Simulation summary

Task: estimate the AM05 result for tetragonal InPd7 [I4/mmm].
Answer: density of states within about 0.2 eV of the Fermi energy 1.266 states/eV per atom

Q: What does BLYP give for tetragonal Pt2Si [I4/mmm] ((100)-plane biaxial strain: -1.2%) (remark: without LO-TO splitting)?
A: The highest Γ-point phonon frequency is 293 1/cm.

Q: What does LDA give for trigonal F6LiRbZn [P312] (lattice fixed to that of RbLiHgF6)?
A: The density of states within about 0.2 eV of the Fermi energy is 1.534 states/eV per atom.

Task: estimate the PET-MAD-S 1.6 (machine-learned potential) result for tetragonal As2Ca2CsRb [P4mm].
Answer: E_form -1.05 eV atom⁻¹

Q: What does r2SCAN+D3(BJ) give for trigonal S2Se4Sn2Zr [P3m1] (under uniaxial strain of -2.4% in the [0001] direction)?
A: The average lateral strain is 0.211 %.

Task: estimate the DD-RSH-CAM result for rhombohedral AsAuBa2 [R-3m] (lattice fixed to that of Ba2AuP).
Answer: computed lowest direct bandgap 0.991 eV

Q: What does HSE06 give for tetragonal Ge2MoTi3 [P4/mmm]?
A: The computed energy band gap is 0.00 eV.

Q: What does HSE06 give for ZnGePAs [R3m]?
A: The density of states within about 0.2 eV of the Fermi energy is 0.012 states/eV per atom.